Simulation summary

* TiAu2Cu [P4/mmm], palladium replacing gold, 1 in 16: BEEF-vdW N(E) within ~0.4 eV of E_F 0.658 states/eV per atom, electron spin polarization in an energy window around E_F 10.51 %, M_tot per cell 6.14 μ_B, largest atomic spin magnetic moment 0.612 μ_B
* Y2Cu3Zn4Al [P-4m2], neutral Al interstitial, 40-atom cell: SOGGA N(E) within ~0.4 eV of E_F 0.511 states/eV per atom
* Y2ScZr3N6 [C2/m]: DFT-r2SCAN N(E) within ~0.4 eV of E_F 0.248 states/eV per atom
* MgIr2In [Fm-3m], neutral indium-site vacancy, 32-atom cell: vdW-DF-C09 N(E) within ~0.4 eV of E_F 0.635 states/eV per atom
* Pd7Cu [Fm-3m], zinc replacing copper, 1 in 4: optB86b-vdW (remark: doubtful) N(E) within ~0.4 eV of E_F 1.305 states/eV per atom
* TiNbCAs [P-3m1]: AM05 N(E) within ~0.4 eV of E_F 0.293 states/eV per atom
* FeRh4AuGa2 [P4/mmm]: DFT-r2SCAN (remark: doubtful: it relaxed to a cell whose proportions differ from the given one's by over 8%) N(E) within ~0.4 eV of E_F 0.499 states/eV per atom, electron spin polarization in an energy window around E_F -29.46 %, largest atomic spin magnetic moment 3.456 μ_B
* L12 Pt3In [Pm-3m], bismuth replacing platinum, 16.7% Bi: rVV10 N(E) within ~0.4 eV of E_F 0.487 states/eV per atom
* Co3Cu3Al8 [P-1], neutral copper antisite on the aluminum site (site 1 of 4), 28-atom cell: DFT-r2SCAN N(E) within ~0.4 eV of E_F 0.408 states/eV per atom
* Zr5Ti3N8 [P2/m]: r2SCAN+D3(BJ)-ATM N(E) within ~0.4 eV of E_F 0.369 states/eV per atom
* LaIr2Ga2 [I4/mmm], Pb substituting for Ga, 1 in 10: vdW-DF-cx N(E) within ~0.4 eV of E_F 0.460 states/eV per atom
* Ru2GeSi [Fm-3m]: DFT-r2SCAN N(E) within ~0.4 eV of E_F 0.171 states/eV per atom
* BaRu2BP [I4mm]: DFT-PBEsol N(E) within ~0.4 eV of E_F 0.336 states/eV per atom
* NbW2 [P-3m1], neutral W-on-Nb antisite, 36-atom cell: DFT-r2SCAN N(E) within ~0.4 eV of E_F 0.445 states/eV per atom
* TaCoSi [Pnma], neutral Ta vacancy, 24-atom cell: DFT-PBEsol N(E) within ~0.4 eV of E_F 0.636 states/eV per atom
* niobium diselenide [P63/mmc], nitrogen replacing selenium (site 1 of 2), 3.12% N: DFT-r2SCAN (remark: doubtful: the cells may differ in a second way, such as a distortion that only some of them made, so their differences needn't come from the stated change) N(E) within ~0.4 eV of E_F 0.543 states/eV per atom
* Ta2WMoP4 [P-6m2], neutral tantalum-site vacancy, 32-atom cell: DFT-r2SCAN (remark: doubtful: the average over energy may be far from the value at the Fermi level itself, and can even change the other way) N(E) within ~0.4 eV of E_F 0.385 states/eV per atom
* NbPd6Zn [P4/mmm]: HISS N(E) within ~0.4 eV of E_F 0.193 states/eV per atom
* WAs2 [C2/m], Ge substituting for As (6-fold site), 1 in 24: LAK N(E) within ~0.4 eV of E_F 0.353 states/eV per atom
* Rh3CuAl4 [Pmmm]: r2SCAN+SOC N(E) within ~0.4 eV of E_F 0.346 states/eV per atom
* MgPd2Zn [I4/mmm], neutral zinc-site vacancy, 32-atom cell: DFT-PBEsol N(E) within ~0.4 eV of E_F 0.245 states/eV per atom
* V2Te3 [R-3]: AM05 (remark: not the ground state) N(E) within ~0.4 eV of E_F 0.989 states/eV per atom, electron spin polarization in an energy window around E_F 56.89 %, largest atomic spin magnetic moment 1.868 μ_B
* NbRhCo4 [F-43m], copper replacing cobalt, 1 in 16: DFT-HSE06 (remark: doubtful: the cells may be in different spin or electronic states, so their differences needn't come from the stated change) N(E) within ~0.4 eV of E_F 0.344 states/eV per atom, electron spin polarization in an energy window around E_F -33.35 %, M_tot per cell 29.59 μ_B, largest atomic spin magnetic moment 2.187 μ_B
* InGa2B2Sb5 [Cm], neutral Cu interstitial, 30-atom cell: N12 N(E) within ~0.4 eV of E_F 0.208 states/eV per atom
* BaCaTa2O6 [P4/mmm]: DFT-HSE06 N(E) within ~0.4 eV of E_F 0.222 states/eV per atom
* BaAg6In6 [C2/m]: DFT (LDA) N(E) within ~0.4 eV of E_F 0.327 states/eV per atom
* BaSr3Pd [Pm-3m], Ag substituting for Pd, 12.5% Ag: AM05 N(E) within ~0.4 eV of E_F 0.893 states/eV per atom
* YGa3 [R-3m], cadmium replacing gallium (12-fold site), 1 in 36: r2SCAN+D3(BJ) N(E) within ~0.4 eV of E_F 0.292 states/eV per atom
* La2Ni2GeSi [P4mm], zinc replacing silicon, 1 in 4: BEEF-vdW N(E) within ~0.4 eV of E_F 0.886 states/eV per atom
* La7In [Fm-3m]: r2SCAN+SOC N(E) within ~0.4 eV of E_F 1.384 states/eV per atom
* HgSbP [P3m1], sulfur replacing antimony, 1 in 9: DFT (LDA) N(E) within ~0.4 eV of E_F 0.344 states/eV per atom
* half-Heusler MgPdSb [F-43m], tin replacing antimony, 7.69% Sn: DFT-PBEsol N(E) within ~0.4 eV of E_F 0.393 states/eV per atom